Computed values

We ran HSE06 on Ar$_{i}$ in aluminium nitride (remark: the carriers may be the host's own; a lower state may be missing; not converged with the cell's size; this method missed its lab check on levels) and found that its 0–0 transition energy for electron capture starting from charge state +1 is 3.95 eV, its Franck–Condon relaxation energy on electron trapping by the +1 charge state is 1.16 eV, its ⟨ħω⟩ (e⁻ capture, initial q = +1) is 86 meV, its lower bound on the HR factor for electron capture at charge +1 is 13.4, its classical electron capture barrier ΔE$_{b}$ (initial charge +1) is 1.68 eV and its peak photon energy emitted if electron capture by the +1 charge state is radiative is 2.79 eV.

We ran HSE06 on Co$_{i}$ in alpha-beryllium monoxide (remark: a lower state may be missing; the guest may have taken a host atom's site; this method missed its lab check on levels) and found that its 0–0 transition energy for electron capture starting from charge state +2 is 6.14 eV, its Franck–Condon relaxation energy on electron trapping by the +2 charge state is 1.64 eV, its peak photon energy emitted if electron capture by the +2 charge state is radiative is 4.50 eV and its emission FWHM at 300 K for electron capture in charge state +2 is 0.90 eV.

When Ti$_{i}$ in cubic calcium difluoride is calculated with r2SCAN with HSE06 band edges (remark: a lower state may be missing; the guest may have taken a host atom's site; an unsure finite-size correction), the 0–0 transition energy for electron capture starting from charge state +3 is 5.71 eV, the Franck–Condon relaxation energy on electron trapping by the +3 charge state is 2.59 eV and the emission FWHM at 300 K for electron capture in charge state +3 is 0.92 eV.

When W$_{Al}$ in aluminium arsenide is calculated with r2SCAN with HSE06 band edges, the zero-phonon line (ZPL) for hole capture at q = 0 is 1.48 eV, the Franck-Condon shift d$_{FC}$ for capture of a hole by a center of charge 0 is 0.20 eV, the average vibrational quantum for hole capture by a center of charge 0 is 33 meV, the Huang–Rhys factor (lower bound) for hole capture in the 0 charge state is 6.1, the classical NMP hole-capture barrier (initial charge state 0) is 2.04 eV and the spectral width of the emission at T = 300 K (h⁺ capture, initial q = 0) is 0.26 eV.

When interstitial Na in tetragonal BaTiO3 [P4mm] is calculated with DD-RSH-CAM (remark: the perfect host is probably unstable at 0 K; a lower state may be missing; this method missed its lab check on levels), the zero-phonon line (ZPL) for hole capture at q = 0 is 3.62 eV, the Franck-Condon shift d$_{FC}$ for capture of a hole by a center of charge 0 is 1.21 eV, the average vibrational quantum for hole capture by a center of charge 0 is 83 meV, the Huang–Rhys factor (lower bound) for hole capture in the 0 charge state is 14.6, the classical NMP hole-capture barrier (initial charge state 0) is 1.21 eV and the luminescence peak if a centre of charge 0 captures a hole radiatively is 2.41 eV.

We ran DD-RSH-CAM on Fe$_{i}$ in B20 ruthenium monosilicide (remark: an unsure finite-size correction; a lower state may be missing; a charge may not be stable; this method missed its lab check on levels) and found that its zero-phonon line (ZPL) for hole capture at q = -1 is 0.32 eV, its Franck-Condon shift d$_{FC}$ for capture of a hole by a center of charge -1 is 0.08 eV, its luminescence peak if a centre of charge -1 captures a hole radiatively is 0.23 eV and its spectral width of the emission at T = 300 K (h⁺ capture, initial q = -1) is 0.15 eV.

We ran HSE06 on Ir$_{Hf}$ in hafnium(IV) oxide [Pca2$_{1}$, #29] and found that its 0–0 transition energy for electron capture starting from charge state 0 is 3.41 eV, its Franck–Condon relaxation energy on electron trapping by the 0 charge state is 1.01 eV, its ⟨ħω⟩ (e⁻ capture, initial q = 0) is 71 meV, its lower bound on the HR factor for electron capture at charge 0 is 14.1, its classical electron capture barrier ΔE$_{b}$ (initial charge 0) is 1.42 eV and its peak photon energy emitted if electron capture by the 0 charge state is radiative is 2.40 eV.

We ran HSE06 on interstitial Ru in ferroelectric LiTaO3 [R3c] (remark: a lower state may be missing; this method missed its lab check on levels) and found that its zero-phonon line (ZPL) for hole capture at q = +2 is 2.81 eV, its Franck-Condon shift d$_{FC}$ for capture of a hole by a center of charge +2 is 1.02 eV, its average vibrational quantum for hole capture by a center of charge +2 is 67 meV, its Huang–Rhys factor (lower bound) for hole capture in the +2 charge state is 15.2, its classical NMP hole-capture barrier (initial charge state +2) is 0.79 eV and its luminescence peak if a centre of charge +2 captures a hole radiatively is 1.79 eV.